Calculated properties

At the r2SCAN + SOC level, YSc2Fe (P4/mmm) shows an orbital moments (spins along c, Y) of 0.000 μB, an orbital moments (spins along c, Fe) of 0.051 μB, an orbital moments (spins along a, Y) of -0.002 μB and an orbital moments (spins along a, Fe) of 0.057 μB.

At the r2SCAN + SOC level, VAu<sub>5</sub> (Cmmm) shows an orbital moments (spins along [1 −0.52 0], V) of 0.016 μB and an orbital moments (spins along c, V) of 0.044 μB.

At the r2SCAN + SOC level, ScZr<sub>2</sub>Fe<sub>9</sub> (R-3m) shows an orbital moments (spins along c, Sc) of -0.007 μB, an orbital moments (spins along c, Zr) of -0.022 μB and an orbital moments (spins along a, Zr) of -0.018 μB.

According to r2SCAN + SOC, V<sub>7</sub>Ni<sub>6</sub> (R-3m) has an orbital moments (spins along c, Ni) of 0.011 μB.

According to r2SCAN + SOC, FeCo<sub>7</sub>Ir<sub>2</sub> (P-1) has an orbital moments (spins along [−0.98 1 0.03], Fe) of 0.073 μB, an orbital moments (spins along [−0.98 1 0.03], Ir) of 0.089 μB, an orbital moments (spins along [1 0.92 0.32], Fe) of 0.077 μB and an orbital moments (spins along [1 0.92 0.32], Ir) of 0.089 μB.

According to r2SCAN + SOC, Mn2Pd8Sn (C2/m) has an orbital moments (spins along b, Mn) of 0.017 μB and an orbital moments (spins along [0.01 0 1], Mn) of 0.017 μB.

At the r2SCAN + SOC level, Cs<sub>2</sub>MnSiO<sub>4</sub> (Cmc2<sub>1</sub>) shows an orbital moments (spins along b, Mn) of 0.002 μB and an orbital moments (spins along c, Mn) of 0.001 μB.

At the r2SCAN + SOC level, Fe<sub>2</sub>Ni<sub>5</sub>Pd<sub>5</sub> (C2/m) shows an orbital moments (spins along b, Fe) of 0.054 μB and an orbital moments (spins along [−0.23 0 1], Fe) of 0.057 μB.

According to r2SCAN + SOC, V<sub>2</sub>FePd<sub>6</sub> (Fmmm) has an orbital moments (spins along c, V) of 0.011 μB, an orbital moments (spins along c, Fe) of 0.034 μB, an orbital moments (spins along a, V) of 0.020 μB and an orbital moments (spins along a, Fe) of 0.035 μB.

At the r2SCAN + SOC level, Ba2MnSe2F2 (P-4m2) shows an orbital moments (spins along c, Mn) of 0.016 μB and an orbital moments (spins along a, Mn) of 0.014 μB.

At the r2SCAN + SOC level, TiNi2Ir (P4/mmm) shows an orbital moments (spins along c, Ni) of 0.029 μB, an orbital moments (spins along a, Ni) of 0.016 μB and an orbital moments (spins along a, Ir) of 0.028 μB.

At the r2SCAN + SOC level, La<sub>2</sub>MnAgC (P4/mmm) shows an orbital moments (spins along c, Mn) of -0.006 μB and an orbital moments (spins along a, Mn) of 0.003 μB.

According to r2SCAN + SOC, CoRu<sub>4</sub>Ga<sub>5</sub> (P4/mmm) has an orbital moments (spins along a, Co) of 0.048 μB.

According to r2SCAN + SOC, V<sub>3</sub>Cr<sub>2</sub>Co (P4/mmm) has an orbital moments (spins along c, Cr) of -0.007 μB.

According to r2SCAN + SOC, HfV<sub>2</sub>Fe<sub>9</sub> (R-3m) has an orbital moments (spins along a, Hf) of -0.027 μB.

According to r2SCAN + SOC, La<sub>2</sub>CoSb<sub>4</sub> (P-4m2) has an orbital moments (spins along b, La) of -0.005 μB and an orbital moments (spins along b, Co) of 0.100 μB.

At the r2SCAN + SOC level, EuCu<sub>2</sub>SiS<sub>4</sub> (I-42m) shows an orbital moments (spins along c, Eu) of -0.019 μB and an orbital moments (spins along [110], Eu) of -0.027 μB.

At the r2SCAN + SOC level, La<sub>2</sub>Mg<sub>4</sub>CoRh (Amm2) shows an orbital moments (spins along b, Rh) of 0.005 μB and an orbital moments (spins along a, Rh) of 0.005 μB.

At the r2SCAN + SOC level, Ti<sub>6</sub>CrBi<sub>2</sub> (P-62m) shows an orbital moments (spins along b, Cr) of -0.014 μB and an orbital moments (spins along [210], Cr) of -0.016 μB.

According to r2SCAN + SOC, Zr<sub>6</sub>CrSb<sub>2</sub> (P-62m) has an orbital moments (spins along c, Cr) of -0.027 μB.

According to r2SCAN + SOC, Mn<sub>3</sub>SnO<sub>8</sub> (R-3m) has an orbital moments (spins along c, Mn) of -0.013 μB.

At the r2SCAN + SOC level, MnNiSi (P-62m) shows an orbital moments (spins along c, Mn) of 0.017 μB and an orbital moments (spins along a, Mn) of 0.013 μB.

At the r2SCAN + SOC level, CrMn<sub>6</sub>Ge<sub>6</sub> (P6/mmm) shows an orbital moments (spins along c, Cr) of -0.005 μB, an orbital moments (spins along c, Mn) of 0.022 μB, an orbital moments (spins along a, Cr) of -0.004 μB and an orbital moments (spins along a, Mn) of 0.018 μB.

At the r2SCAN + SOC level, BaCrWO<sub>6</sub> (C2) shows an orbital moments (spins along [1 0 0.07], Cr) of -0.030 μB, an orbital moments (spins along [1 0 0.07], W) of -0.004 μB, an orbital moments (spins along [−0.04 0 1], Cr) of -0.017 μB and an orbital moments (spins along [−0.04 0 1], W) of -0.007 μB.

At the r2SCAN + SOC level, Fe2RhPd (P4/mmm) shows an orbital moments (spins along c, Fe) of 0.068 μB, an orbital moments (spins along c, Rh) of 0.068 μB, an orbital moments (spins along c, Pd) of 0.042 μB, an orbital moments (spins along a, Fe) of 0.065 μB, an orbital moments (spins along a, Rh) of 0.060 μB and an orbital moments (spins along a, Pd) of 0.034 μB.

According to r2SCAN + SOC, MgVB<sub>4</sub> (P6/mmm) has an orbital moments (spins along a, V) of -0.016 μB.

At the r2SCAN + SOC level, Fe<sub>2</sub>CoAl (P4mm) shows an orbital moments (spins along [110], Co) of 0.065 μB.

At the r2SCAN + SOC level, Zr<sub>2</sub>Fe<sub>3</sub>Cu (P6<sub>3</sub>/mmc) shows an orbital moments (spins along c, Zr) of -0.013 μB, an orbital moments (spins along c, Fe) of 0.047 μB, an orbital moments (spins along a, Zr) of -0.009 μB and an orbital moments (spins along a, Fe) of 0.042 μB.

At the r2SCAN + SOC level, Fe<sub>7</sub>Co (Pmmm) shows an orbital moments (spins along b, Co) of 0.067 μB.

At the r2SCAN + SOC level, WMnPt<sub>6</sub> (P4/mmm) shows an orbital moments (spins along c, Mn) of 0.035 μB and an orbital moments (spins along a, Mn) of 0.033 μB.

According to r2SCAN + SOC, PtCrSnO<sub>6</sub> (P4<sub>2</sub>nm) has an orbital moments (spins along a, Pt) of 0.010 μB.

At the r2SCAN + SOC level, MnNi<sub>6</sub>Rh<sub>5</sub> (Immm) shows an orbital moments (spins along b, Mn) of 0.022 μB and an orbital moments (spins along a, Mn) of 0.019 μB.